DFT results

Compound & Space group & Case & Method & Remark & Result \\
\hline
Ga$_4$Te$_2$SeS & - & sheet, both in-plane lattice constants changed by +2.4% & SCAN & doubtful & ionization energy 5.6 eV \\
Sc2Sb2S3Te3 & C2/m & - & PBE+D3(BJ) & without LO-TO splitting & highest phonon wavenumber at q = 0 (without LO–TO splitting) 286 cm^-1 \\
lead zinc telluride PbZnTe$_2$ & P$\bar{4}$m2 & - & AM05 & doubtful: the gap is so narrow that the bands may be inverted & conduction-band effective mass 0.23 m_0 \\
Ba$_2$Mn$_3$As$_2$O$_2$ & I4/mmm & - & DFT-PBE & not the ground state; doubtful: it includes the strain energy of another functional's geometry & E$_{form}$ -1.2 eV atom⁻¹ \\
V2SnGeH2 & Pmm2 & - & DFT-PBEsol & - & lattice parameter along the a axis 3.236 Å; lattice constant b 3.744 Å; c-axis lattice parameter 5.624 Å; mass per unit volume 7.195 g/cm³; average distance from each atom to its closest neighbor 2.094 Å \\
ordered Ge$_{1.5}$Si$_{1.5}$N$_4$ & P$\bar{6}$ & - & AM05 & doubtful & directionally averaged hole effective mass (harmonic mean) 4.746 m_0 \\
cesium silver chromium fluoride Cs$_2$AgCr$_3$F$_{12}$ & R$\bar{3}$m & - & DFT-r2SCAN & - & net magnetization 0.5 μ_B/atom \\
tungsten rhenium sulfide WReS$_4$ & Cm & (100)-plane biaxial strain: -1.5% & PBE+D3(BJ) & - & mean atomic volume 17 Å3/atom \\